DFT results

* amorphous SiO₂ with a surface F coverage of 4.1 nm⁻², etch step (*O)2SiF2 + CF4(g) → (*O)SiF3 + *OCF3 (CF4 breaking the Si-O back bond; once the site has reacted with 1 HF), at the silicon atom that originally has 1.56 and 1.57 Å Si-F bonds and 1.60 and 1.60 Å Si-O bonds, losing the 1.60 Å bond, 1.45 nm² per cell: HSE06-D3(BJ)//r2SCAN+rVV10 (remark: not checked against measurements; one patch of a glass that a learned potential made; one site of one small amorphous model; the surface is metastable, as it has a lower form) binding energy of the reactant to the surface (negative if bound) -0.18 eV, reaction energy from separated reactants to product -0.15 eV, reaction energy at the most favourable site found (product relative to separated reactants) -0.25 eV